Calculated properties

formula	space group	functional	remark	enthalpy of formation [eV/atom]
rhombohedral Ga5P4Sb	R3m, no. 160	vdW-DF-C09	doubtful: it includes the strain energy of another functional's geometry	-0.27
tetragonal TiVN	P4/mmm, no. 123	DFT-HSE06	doubtful: it includes the strain energy of another functional's geometry	-1.15
rhombohedral ZnAlSbTe	R3m, no. 160	DFT-r2SCAN	-	-0.41
rhombohedral FrBiF6	R-3, no. 148	rVV10	-	-2.30
orthorhombic TaNbRu	Fmmm, no. 69	r2SCAN+rVV10	-	-0.10
rhombohedral ZnTiF6	R-3, no. 148	r2SCAN+D3(BJ)	-	-3.28
LiSrAs	P-6m2	PET-OMat-S (machine-learned potential)	-	-0.94
monoclinic TaNbCS2	C2/m, no. 12	r2SCAN+D3(BJ)	-	-1.12
tetragonal Fe6SbSi	P4/mmm, no. 123	PET-OMat-S (machine-learned potential)	-	-0.09
PdSb2	Pnnm	WC	-	-0.31
cubic IrIn2	Fm-3m, no. 225	PET-OMAD-S (machine-learned potential)	-	-0.12
YIn2S3	P-3m1	DFT-PBEsol	-	-1.06